Computed values

O-atom transfer MoO2Br2(g) + CO(g) → MoOBr2(g) + CO2(g) | transition-state theory with Eckart tunneling on r2SCAN-D4//ωB97X-D3(BJ) (remark: the same calculation in ωB97M-V missed its lab check on rates; needs a change of spin, so may be far slower) | singlet-channel log₁₀[k_∞(100 °C)/(cm³ molecule⁻¹ s⁻¹)] -26.9 | singlet-channel log₁₀[k_∞(200 °C)/(cm³ molecule⁻¹ s⁻¹)] -24.1 | singlet-channel log₁₀[k_∞(300 °C)/(cm³ molecule⁻¹ s⁻¹)] -22.2 | singlet-channel log₁₀[k_∞(400 °C)/(cm³ molecule⁻¹ s⁻¹)] -20.9
HfCp(NMe2)3 adsorbed on Si(111), with one H on each top Si atom, coverage 0.87 per nm², intact | r2SCAN+rVV10 | shortest nonbonded Hf···H distance between adsorbate Hf and surface H 3.60 Å | largest change in Hf-C bond length on adsorption -0.052 Å | largest change in Hf-N bond length on adsorption 0.021 Å
low-density a-InGaZnO4 (ρ = 5.53 g/cm³), Ga atom (bonded to 4 O; 3.71 Å from the defect) at an O vacancy holding one H (charge +1; as H on metal; the missing O was bonded to 1 Ga and 2 Zn; nearest metals Ga at 1.7 Å, Zn at 1.8 Å, Zn at 2.4 Å, Zn at 3.3 Å and Zn at 3.4 Å) | r2SCAN meta-GGA (remark: such values missed their lab check; a learned potential made the glass) | quadrupole interaction constant C_Q of the ⁷¹Ga nucleus 24.7 MHz | η (EFG) 0.26
reaction Rh(acac)(CO)2* → Rh(CO)2* + acac* on Rh(111) precovered with 10.2 Si per nm², 1.57 nm² cell, acac: acetylacetonate | rev-vdW-DF2 | d_TS(Rh-O), breaking bond 2.76 Å | absolute value of the transition-state imaginary frequency, frozen slab 78 1/cm | net Bader charge of the adsorbate at the transition state -1.25 e | change in forward activation energy on including zero-point energy -0.02 eV
MoF6 (space group Pnma) | rev-vdW-DF2 (remark: not checked against measurements; has imaginary modes) | enthalpy of formation at 298 K from solid Mo and F2 gas at 1 bar (harmonic approximation) -2.561 eV atom⁻¹
Y in place of Hf at the 180° domain wall on (100) in polar orthorhombic (Pca21) Hf0.5Zr0.5O2, with the tetragonal pattern reversed and the polar layers in register, cations ordered in planes that alternate along c, charge -1, defect at (0, 0, 0) of the non-polar parent's cell, one defect per 51 Å² of wall | PBEsol on r2SCAN+rVV10 geometries (remark: not checked against measurements; uncorrected for its images' field, which can attract the wall) | defect-to-DW binding energy (positive means attraction) 0.101 eV | defect energy offset between the two domains, magnitude 0.004 eV
N in place of O at the 180° domain wall on (010) in polar orthorhombic (Pca21) HfO2, with the tetragonal pattern reversed and the polar layers in register, which is locally Pbca, charge -1, defect at (0.25, 0.25, 0.25) of the non-polar parent's cell, 4-fold O site, one defect per 53 Å² of wall, wall moving with oxygen crossing the cation plane | r2SCAN on r2SCAN+rVV10 geometries (remark: not checked against measurements) | pristine-wall migration barrier for the same area of wall 0.856 eV
cubic copper (space group #225), in tension along [210], other stresses relaxed | r2SCAN meta-GGA | lateral strain in the [001] direction at 1% elongation -0.6 % | lateral strain in the [001] direction at 2.5% elongation -1.6 % | lateral strain in the [001] direction at 5% elongation -3.7 % | lateral strain in the [001] direction at 6.2% elongation -5.0 % | lateral strain in the [001] direction at 7.5% elongation -6.6 % | lateral strain in the [001] direction at 8.8% elongation -8.3 %
HfSiO4 (space group I41/amd), P on Si's site, charge -2, spin 1/2, about C1 symmetry, nucleus: O with 1 Si at 1.67 Å and 2 Hf at 2.10 to 2.12 Å, 2.72 Å from the atom with the most spin | r2SCAN on HSE06 geometries (remark: this charge is never the stable one) | e²qQ/h for ¹⁷O -2.19 MHz | local spin population from Voronoi analysis 0.013 electrons
gas-phase reaction AlMe3(OMe2) → AlMe3 + Me2O | CCSD(T)//PBE0-D3(BJ) | bond-breaking enthalpy at 298 K 86.4 kJ/mol
pair of bare Ru(0001) and, as its reference, amorphous HfO2 with 6.7 OH/nm², initial uptake of bis(ethylcyclopentadienyl)ruthenium after the inhibitor acetylacetone (enol) (100 Pa; a full layer wherever it stays), precursor at 10 Pa | transition-state theory on r2SCAN+rVV10 (no better than guessing on published processes) (remark: this method missed its lab check on sticking probabilities; first steps on ideal surfaces, not a film's selectivity; one patch of a glass that a learned potential made; this approach missed its lab check on selectivity; uptake on HfO2 is rough; uptake on Ru(0001) is rough) | log10 uptake rate on Ru(0001) minus log10 uptake rate on HfO2 at 150 °C 47.2 | log10 uptake rate on Ru(0001) minus log10 uptake rate on HfO2 at 250 °C 38.2 | log10 uptake rate on Ru(0001) minus log10 uptake rate on HfO2 at 350 °C 32.1
orthorhombic titanium disilicide (space group #70), zinc diffusing by the vacancy mechanism, on Si's site, paired with a vacancy of Si, axes a < b < c | PBEsol on r2SCAN geometries (remark: not checked against measurements; activation energies built on it missed their lab check) | migration barrier within the (001) plane 0.89 eV | upper limit on the migration energy for diffusion in all three dimensions 0.92 eV | highest saddle-point energy for solute jumps, relative to the most stable solute–vacancy pair 0.83 eV